{"compound": "Pd9Au2Ag", "space_group": "P4/mmm, #123", "method": "PBEsol", "density of states N(E) averaged over approximately EF ± 0.4 eV [states/eV per atom]": 1.237}
{"compound": "MgNiN", "space_group": "P4_2/mmc, #131", "system": "Mn(Mg) defect, 1/8 substitution", "method": "OFR2", "density of states N(E) averaged over approximately EF ± 0.4 eV [states/eV per atom]": 0.516, "spin polarisation in the vicinity of the Fermi level [%]": -17.72, "total spin moment per cell [μ_B]": 1.541, "maximum local spin moment [μ_B]": 2.756}
{"compound": "W6Ag", "space_group": "R-3, #148", "system": "(10-10) surface plane, film thickness 6.9 Å", "method": "PBEsol", "theoretical band gap [eV]": 0.00}
{"compound": "Cr3Au5", "space_group": "Cmmm, #65", "system": "Ti(Cr) defect (next to 8 Au and 4 Cr), 1/12 substitution", "method": "PBEsol", "remark": "not the ground state", "density of states N(E) averaged over approximately EF ± 0.4 eV [states/eV per atom]": 0.803, "spin polarisation in the vicinity of the Fermi level [%]": 28.88, "total spin moment per cell [μ_B]": 42.88, "maximum local spin moment [μ_B]": 3.622}
{"compound": "Si6C5Ge", "space_group": "Pm, #6", "system": "B(C) defect (site 3 of 5), 1/10 substitution", "method": "r²SCAN", "substitution energy E_sub [eV]": 0.37}
{"compound": "LaYPdCu", "space_group": "F-43m, #216", "method": "PET-OMat-S (machine-learned potential)", "E_form [eV per atom]": -0.48}
{"compound": "Cu6Zn5Ge", "space_group": "P2/m, #10", "system": "(001) surface plane, film thickness 19.1 Å", "method": "HSE06", "density of states N(E) averaged over approximately EF ± 0.2 eV [states/eV per atom]": 0.233}
{"compound": "CaCo4In6", "space_group": "I-42m", "system": "(001) surface, 14.3 Å film", "method": "HSE06", "density of states N(E) averaged over approximately EF ± 0.2 eV [states/eV per atom]": 0.316, "spin polarisation in the vicinity of the Fermi level [%]": 5.80, "maximum local spin moment [μ_B]": 1.971}
{"compound": "Ca3Al2O6", "space_group": "I4/mmm, #139", "system": "(101) surface plane, film thickness 3.6 Å", "method": "SevenNet-0+D3(BJ) (machine-learned potential)", "surface energy γ [J/m^2]": 1.25}
{"compound": "Si4CGe3", "space_group": "I-42m, #121", "system": "N(C) defect, 1/8 substitution", "method": "LDA", "remark": "doubtful: it includes the strain energy of another functional's geometry", "substitution energy E_sub [eV]": -1.05}
{"compound": "Rb2SrZn2SeS3", "space_group": "Cm, #8", "method": "PBEsol", "remark": "doubtful", "directionally averaged hole effective mass (harmonic mean) [m₀]": 0.924}
{"compound": "MgZn3S2Se2", "space_group": "Pm, #6", "method": "GW (G0W0@r²SCAN)", "theoretical band gap [eV]": 3.30}
{"compound": "Mn4Co3Ni", "space_group": "I4/mmm, #139", "system": "(100) surface plane, film thickness 8.0 Å", "method": "r²SCAN", "average nearest-neighbor distance ⟨dNN⟩ [angstrom]": 2.458, "slab thickness d between the centres of the outermost atoms [angstrom]": 6.229, "shortest interatomic contact [angstrom]": 2.436}
{"compound": "Pb4SnSeTe4", "space_group": "R-3m, #166", "system": "(11-20) surface plane, film thickness 9.0 Å", "method": "LDA", "remark": "doubtful: it includes the strain energy of another functional's geometry", "surface energy γ [J/m^2]": 0.41}
{"compound": "Ga6P5As", "space_group": "P31m, #157", "system": "(10-10) surface plane, film thickness 17.4 Å", "method": "HISS", "remark": "doubtful: it includes the strain energy of another functional's geometry", "surface energy γ [J/m^2]": 0.83}
{"compound": "Sr2CaP4", "space_group": "Fdd2, #43", "method": "HSE06", "theoretical minimum direct energy gap [eV]": 1.685}